The complex formed by Mg at the Zn position and a Zn vacancy in wurtzite ZnO (charge 0, spin 1, about C1 symmetry, nucleus: Zn with 4 O at 1.93 to 2.01 Å, 2.01 Å from the atom with the most spin) was studied in HSE, where its ⁶⁷Zn electric quadrupole coupling e²qQ/h equals 16.6 MHz, its η equals 0.08, its ∫(ρ↑ − ρ↓) dV over the atom's Voronoi cell equals 0.008 electrons, its integrated s spin density inside the atomic PAW sphere equals -0.005 electrons, its spin-up minus spin-down p occupation in the atom's PAW sphere equals -0.006 electrons and its d-projected spin magnetization within the atom's PAW sphere equals 0.019 electrons.
Within PBEsol on HSE06 geometries, Tc at the Ga position in InGaZnO4 (No. 10) (Ga and Zn ordered in rows, charge +2, spin 1, about Cs symmetry, nucleus: Zn with 4 O at 1.93 to 2.05 Å, 3.29 Å from the atom with the most spin, mean of 2 alike) is found to have a ⁶⁷Zn electric quadrupole coupling e²qQ/h of 12.5 MHz and a ∫(ρ↑ − ρ↓) dV over the atom's Voronoi cell of 0.007 electrons.
Within HSE, Zn on Si's site next to interstitial F in diamond cubic Si (Fd-3m) (charge 0, spin 1/2, about Cs symmetry, nucleus: Zn with 1 F at 2.07 Å and 3 Si at 2.32 to 2.51 Å, part of the defect, 2.51 Å from the atom with the most spin) is found to have a ⁶⁷Zn electric quadrupole coupling e²qQ/h of -48.9 MHz, a η of 0.62, a ∫(ρ↑ − ρ↓) dV over the atom's Voronoi cell of 0.129 electrons, an integrated s spin density inside the atomic PAW sphere of -0.004 electrons, a spin-up minus spin-down p occupation in the atom's PAW sphere of 0.067 electrons and a d-projected spin magnetization within the atom's PAW sphere of 0.007 electrons.